Simulation summary

1. Al2O3 film on the Al0.25Ga0.75N(0001) substrate, Ga atom (bonded to 2 N at 1.84 to 1.85 Å and 1 O at 1.92 Å; 1.9 Å from the defect's centre; 1.5 Å into the Al0.25Ga0.75N from the interface at the Ga face (0001) of Al0.25Ga0.75N) at an N vacancy (charge +3; 1.5 Å into the Al0.25Ga0.75N from the interface at the Ga face (0001) of Al0.25Ga0.75N) in a stack: PBEsol ΔSCF on HSE06 geometries (remark: atoms' shifts narrowly missed their lab check; one small model of the interface; the glass has partly ordered; includes a wider rearrangement of the stack; atoms move off their sites) final-state (screening) part of the Ga 2p shift (relative to the same atom without the defect) -0.18 eV